Formula	System	Functional	Remark	Result
the asymmetric 48.2° grain boundary (5 -7 1)/(-1 -1 1) (Σ15) in L12 Al3Sc	-	RPBE	not checked against measurements	EGB 0.91 J m⁻²
CuAu-I Ga0.5Al0.5As	C(i) defect, ordered alloy	r2SCAN with HSE06 band edges	a lower state may be missing	maximum stable charge state, q_max 1 e; lower limit of the stable charge states -2 e
gas-phase reaction Ru(thd)2(CO)2 + NH3 → Ru(NH2)(thd)(CO)2 + Hthd	thd: 2,2,6,6-tetramethyl-3,5-heptanedionato	ωB97M(2)//PBE0-D3(BJ)	not checked against measurements; the saddle lies below the separated products; the barrier from the reactants' complex may be much higher	one-step activation enthalpy at 298 K relative to the separated reactants 140.5 kJ/mol
amorphous SiO2 with 4.1 OH/nm²	reaction O-H* + PCl3 → O-PCl2* + HCl, 1.45 nm² surface unit cell	ωB97M-V//r2SCAN+rVV10 with a CCSD(T) cluster correction	not checked against measurements; one patch of a glass that a learned potential made; the slab has a lower form	reaction energy from the separated reactants to the adsorbed products -0.53 eV; ΔE_rxn (separated reactants → separated products) -0.23 eV; gaseous product desorption energy 0.30 eV